DFT results

| compound | space group | case | functional | remark | defect formation enthalpy ΔHf [eV] |
|---|---|---|---|---|---|
| zinc-blende GaN | F-43m | neutral Ga vacancy, 32-atom cell, Ga-rich | DFT (PBE) | - | 6.9 |
| ordered In0.25Ga0.75P0.5As0.5 | Pmm2, no. 25 | neutral Ga vacancy (next to 2 As and 2 P), 32-atom supercell at +1% (001) epitaxial strain ({001} in tetragonal indexing), pure-element chemical potentials | DFT (PBE) | doubtful: it includes the strain energy of another functional's geometry | 3.4 |